Computed values

formula & space group & case & method & result \\
\hline
diamond (C) & - & H$_{\mathrm{i}}$-Mg$_{\mathrm{C}}$ pair, q = +1, S = 1, approx. C3v & PBEsol on HSE06 geometries & summed spin population Σρ(C) 1.86 electrons; summed spin population Σρ(H) 0.04 electrons; summed spin population Σρ(Mg) 0.10 electrons \\
4H-SiC & P63mc & N on C's site next to Ti on Si's site, 4H polytype, charge 0, spin 1/2, on the hexagonal site of C and the quasi-cubic site of Si, about Cs symmetry & r2SCAN on HSE06 geometries & summed spin population Σρ(C) 0.05 electrons; summed spin population Σρ(N) 0.03 electrons; summed spin population Σρ(Si) 0.12 electrons; summed spin population Σρ(Ti) 0.79 electrons \\